| crystal | system | method | remark | result |
|---|---|---|---|---|
| Pca2_1 Hf0.5Zr0.5O2 (110) slab in vacuum (8 cation layers) | spontaneous polarization along c, Hf and Zr on alternating atomic planes, 2:1 F-for-O exchange, 3 O replaced per 37 Å² of each surface | one-shot HSE06 on r2SCAN+rVV10 orbitals and geometries | not checked against measurements; it may have no barrier to the lower form; only metastable; the k-mesh can miss a band edge | depth of the bulk conduction band minimum below the mean vacuum level of the two faces 4.75 eV |
| a free-standing (112) film of 8 cation layers cut from tetragonal (P42/nmc) HfO2 | indexed on a 3.6 × 3.6 × 5.2 Å cell, with 1 × (O replaced by 2 Cl) on each face per 36 Å² cell | r2SCAN+rVV10 | not checked against measurements; it may have no barrier to the lower form; only metastable; the k-mesh can miss a band edge | depth of the bulk conduction band minimum below the mean vacuum level of the two faces 4.38 eV |
| Pca2_1 ZrO2 (111) slab in vacuum (5 cation layers) | slab at +3% equibiaxial strain, polar axis along [001], coverage of 1 OH⁻ (positive face) and 1 H⁺ (negative face) per 49 Å² | one-shot HSE06 on r2SCAN+rVV10 orbitals and geometries | not checked against measurements; sensitive to the arrangement of H; the k-mesh can miss a band edge | electron affinity of the P+ face measured from the bulk EC 2.22 eV; Eea relative to the bulk conduction-band edge (negatively polarised face) 1.42 eV |
| substrate-free film of 3 cation layers cut parallel to (0001) from a wurtzite-type ZnO crystal (P63mc) | 2×2 in-plane cell, positive termination decorated with F⁻ and negative termination with H⁺, 2 of each per 36 Å² | r2SCAN+rVV10 | not checked against measurements; sensitive to the arrangement of H; the k-mesh can miss a band edge | electron affinity of the P+ face measured from the bulk EC 5.58 eV; Eea relative to the bulk conduction-band edge (negatively polarised face) 3.81 eV |
| unsupported MgO(110) film (NaCl structure, Fm-3m, 10 cation layers) | 2 adsorbed NH3 per face in a 2×2 cell (50 Å²) | r2SCAN+rVV10 | not checked against measurements; sensitive to the arrangement of H; the k-mesh can miss a band edge | depth of the bulk conduction band minimum below the mean vacuum level of the two faces 0.02 eV |
| free-standing fluorite-type CeO2 (Fm-3m) nanosheet with (110) faces and 8 cation layers | H2O adsorbed on both faces, 4 per 42 Å² on each | one-shot HSE06 on r2SCAN+rVV10 orbitals and geometries | not checked against measurements; sensitive to the arrangement of H; one-shot gaps come out too wide in this compound; the k-mesh can miss a band edge | Eea averaged over the two sides 2.72 eV; computed electronic band gap (counting any surface states) 4.5 eV |
| freestanding corundum-type Al2O3 (α phase, R-3c) nanosheet with (10-10) faces and a thickness of 9 cation layers | 4.8 x 4.8 x 13.0 Å reference cell for hkl, uncovered surfaces | r2SCAN+rVV10 | not checked against measurements; the k-mesh can miss a band edge | depth of the bulk conduction band minimum below the mean vacuum level of the two faces 0.70 eV |
| a free-standing (101) film of 4 cation layers cut from anatase (I41/amd) TiO2 | 2×1 cell, with 1 NH3 taken up on each face per 39 Å² cell | one-shot HSE06 on r2SCAN+rVV10 orbitals and geometries | not checked against measurements; sensitive to the arrangement of H; one-shot gaps come out too wide in this compound; the k-mesh can miss a band edge | electron affinity χ on the side with the higher vacuum level 2.24 eV; electron affinity of the surface with the lower vacuum level 2.20 eV; computed electronic band gap (counting any surface states) 4.2 eV |